Calculated properties

monoclinic Ni4 Sb9 Sn3 (space group Cm, monoclinic); r²SCAN; bulk modulus: 81 GPa
CaSiN2 (space group I-42d); r2SCAN+rVV10; bulk modulus: 152 GPa
monoclinic B9 Ca1 Li1 (space group C2/m, monoclinic); r²SCAN; bulk modulus: 145 GPa
monoclinic Cs2 Pd1 Te2 (space group C2/m, monoclinic); r2SCAN+rVV10; bulk modulus: 25 GPa
HfMoCo2Si2 (space group Cmc21); r2SCAN+rVV10; bulk modulus: 227 GPa
rhombohedral In2 N4 W1 (space group R-3, rhombohedral); r²SCAN; bulk modulus: 129 GPa
monoclinic Ag1 Na3 S2 Se6 Y4 (space group P2/m, monoclinic); r²SCAN; bulk modulus: 44 GPa
KTlIn6Ga4O16 (space group P2/m); r²SCAN; bulk modulus: 156 GPa
monoclinic Cs8 F1 H7 S4 Se3 (space group Pm, monoclinic); r2SCAN+rVV10; bulk modulus: 15 GPa
GdTiTaO6 (space group P212121); r²SCAN; bulk modulus: 189 GPa
Li3CuMgBeAl4Se2S8 (space group P1); r²SCAN; bulk modulus: 57 GPa
orthorhombic Ca3 Mg21 Mn4 O32 (space group Cmmm, orthorhombic); r2SCAN+U; bulk modulus: 145 GPa